Calculated properties

compound  case  functional  remark  result
the reaction SiI3* → SiI2* + I* on Si/Ti-terminated C54-TiSi2(131) (axes a < b < c)  -  harmonic transition-state theory on rev-vdW-DF2  this method missed its lab check on barriers; the path may rise further; the barrier may be far too high, as the path may not begin at the reactant's lowest pose; only an estimate, as no saddle converged; further bonds break past the saddle  log10(kf/s⁻¹) at 200 °C 8.3; log10(kf/s⁻¹) at 300 °C 9.0; log10(kf/s⁻¹) at 400 °C 9.5; log10 of the reverse rate constant in s⁻¹ at 300 °C, per site at unit coverages 6.0
CCHCHCHC(C)CHC* + O* → CCHC(C)CHCHCC* + OH* on Ru(0001)  -  harmonic transition-state theory on rev-vdW-DF2  this method missed its lab check on barriers  log10 of the forward rate constant in s⁻¹ at 200 °C, per site at unit coverages -6.1; log10 of the forward rate constant in s⁻¹ at 300 °C, per site at unit coverages -2.7; log10 of the forward rate constant in s⁻¹ at 400 °C, per site at unit coverages -0.2; log10 of the reverse rate constant in s⁻¹ at 300 °C, per site at unit coverages 5.1
H2* → 2 H* on the Si-terminated (111) surface of NiSi2  -  harmonic transition-state theory on RPBE//rev-vdW-DF2  -  log10(kf/s⁻¹) at 200 °C 0.6; log10(kf/s⁻¹) at 300 °C 2.1; log10(kf/s⁻¹) at 400 °C 3.1; log10 of the reverse rate constant in s⁻¹ at 300 °C, per site at unit coverages 1.9; log10 of the reactive sticking coefficient at 300 °C -9.7
surface reaction AlH(CH3)2F* + TiF3* → Al(CH3)2F* + TiHF3* on the Al-terminated γ-TiAl(110) surface  -  harmonic transition-state theory on rev-vdW-DF2  this method missed its lab check on barriers; a lower minimum lies just before the saddle  log10 of the forward rate constant in s⁻¹ at 200 °C, per site at unit coverages 13.0; log10 of the forward rate constant in s⁻¹ at 300 °C, per site at unit coverages 13.1; log10 of the forward rate constant in s⁻¹ at 400 °C, per site at unit coverages 13.1
*CH2CHCHCH2 → *CH2CHCHCH + *H over Rh(111)  -  harmonic transition-state theory on optB88-vdW//rev-vdW-DF2  the same calculation in rev-vdW-DF2 missed its lab check on barriers  log10(kf/s⁻¹) at 200 °C 7.7; log10(kf/s⁻¹) at 300 °C 8.6; log10(kf/s⁻¹) at 400 °C 9.2; log10 of the reverse rate constant in s⁻¹ at 300 °C, per site at unit coverages 7.7; log10 of the reactive sticking coefficient at 300 °C 0.0
reaction Mo(CO)* → Mo* + CO* on Si-terminated hexagonal MoSi2(10-11)  -  harmonic transition-state theory on rev-vdW-DF2  this method missed its lab check on barriers; an earlier saddle may be higher  log10(kf/s⁻¹) at 200 °C -1.2; log10(kf/s⁻¹) at 300 °C 1.2; log10(kf/s⁻¹) at 400 °C 2.9; log10 of the reverse rate constant in s⁻¹ at 300 °C, per site at unit coverages 3.4
reaction MoCp2Cl2* + SiH3* → MoCp2Cl* + SiH3Cl* on Mo(110)  -  harmonic transition-state theory on RPBE//rev-vdW-DF2  the barrier may be far too high, as the path may not begin at the reactant's lowest pose; only an estimate, as no saddle converged  log10 of the forward rate constant in s⁻¹ at 200 °C, per site at unit coverages -6.7; log10 of the forward rate constant in s⁻¹ at 300 °C, per site at unit coverages -3.2; log10 of the forward rate constant in s⁻¹ at 400 °C, per site at unit coverages -0.7; log10 of the reverse rate constant in s⁻¹ at 300 °C, per site at unit coverages -18.8
dissociation step *IrO(CH2CHCH2) → *IrO + *CH2CHCH2 on the (211) facet of Ir  -  harmonic transition-state theory on r²SCAN+rVV10//rev-vdW-DF2  the same calculation in rev-vdW-DF2 missed its lab check on barriers  log10(kf/s⁻¹) at 200 °C 9.9; log10(kf/s⁻¹) at 300 °C 10.4; log10(kf/s⁻¹) at 400 °C 10.8; log10 of the reverse rate constant in s⁻¹ at 300 °C, per site at unit coverages 0.6
the reaction Mo(C6H6)* → Mo(cyclo[CCHCHCHCHCH])* + H* on Mo/N-terminated β-Mo2N(001)  -  harmonic transition-state theory on RPBE//rev-vdW-DF2  -  log10(kf/s⁻¹) at 200 °C 3.1; log10(kf/s⁻¹) at 300 °C 4.6; log10(kf/s⁻¹) at 400 °C 5.8; log10 of the reverse rate constant in s⁻¹ at 300 °C, per site at unit coverages 7.1
CH3CH(CH3)NCHCHNC(CH)CH3* → CH3CH(CH3)NCCHNC(CH)CH3* + H* on Al/Co-terminated CoAl(110)  -  harmonic transition-state theory on rev-vdW-DF2  this method missed its lab check on barriers; the program warned about an electronic state  log10(kf/s⁻¹) at 200 °C 5.8; log10(kf/s⁻¹) at 300 °C 7.1; log10(kf/s⁻¹) at 400 °C 8.0; log10 of the reverse rate constant in s⁻¹ at 300 °C, per site at unit coverages 1.8
Al(CH3)2Cl2* → Al(CH3)2Cl* + Cl* on Al/Rh-terminated RhAl(110)  -  harmonic transition-state theory on RPBE//rev-vdW-DF2  no saddle was found on the path  log10(kf/s⁻¹) at 200 °C 6.7; log10(kf/s⁻¹) at 300 °C 7.7; log10(kf/s⁻¹) at 400 °C 8.3; log10 of the reverse rate constant in s⁻¹ at 300 °C, per site at unit coverages 7.1
splitting of Nb(CH3O)2* into Nb(CH3O)* and CH3O* on the NbSi2(10-12) surface with silicon as the outermost layer  -  harmonic transition-state theory on optB88-vdW//rev-vdW-DF2  the same calculation in rev-vdW-DF2 missed its lab check on barriers; the saddle has no imaginary mode on a rigid slab  log10(kf/s⁻¹) at 200 °C 11.6; log10(kf/s⁻¹) at 300 °C 11.8; log10(kf/s⁻¹) at 400 °C 12.0; log10 of the reverse rate constant in s⁻¹ at 300 °C, per site at unit coverages 9.1
the reaction SiBr2Cl* → SiBr2* + Cl* on Si-terminated ZrSi2(021) (axes c < a < b)  -  harmonic transition-state theory on rev-vdW-DF2  this method missed its lab check on barriers; the saddle has no imaginary mode on a rigid slab; the surface itself rearranges  log10(kf/s⁻¹) at 200 °C 7.8; log10(kf/s⁻¹) at 300 °C 8.6; log10(kf/s⁻¹) at 400 °C 9.2; log10 of the reverse rate constant in s⁻¹ at 300 °C, per site at unit coverages 2.3
elementary step *Al(CH3CH(CH2)CH3)(acac) → *Al(CH3CH(CH2)CH3) + *acac on the Al/Ni termination of NiAl(110)  acac: acetylacetonate  harmonic transition-state theory on RPBE//rev-vdW-DF2  DFT didn't follow the whole path  log10(kf/s⁻¹) at 200 °C 1.0; log10(kf/s⁻¹) at 300 °C 3.0; log10(kf/s⁻¹) at 400 °C 4.4; log10 of the reverse rate constant in s⁻¹ at 300 °C, per site at unit coverages 8.8
loss of one CH3CH(CH2)CH3 ligand from Al(CH3CH(CH2)CH3)2F* to form Al(CH3CH(CH2)CH3)F* and CH3CH(CH2)CH3* on aluminum-terminated Al3Ta(110)  -  harmonic transition-state theory on optB88-vdW//rev-vdW-DF2  the same calculation in rev-vdW-DF2 missed its lab check on barriers  log10(kf/s⁻¹) at 200 °C 7.7; log10(kf/s⁻¹) at 300 °C 8.7; log10(kf/s⁻¹) at 400 °C 9.5; log10 of the reverse rate constant in s⁻¹ at 300 °C, per site at unit coverages 9.8; log10 of the reactive sticking coefficient at 300 °C 0.0
ligand dissociation (Al(N(CH3)2)3F* → Al(N(CH3)2)2F* + N(CH3)2*) on the Al termination of RuAl(100)  -  harmonic transition-state theory on RPBE//rev-vdW-DF2  -  log10(kf/s⁻¹) at 200 °C 8.0; log10(kf/s⁻¹) at 300 °C 8.9; log10(kf/s⁻¹) at 400 °C 9.5; log10 of the reverse rate constant in s⁻¹ at 300 °C, per site at unit coverages 2.2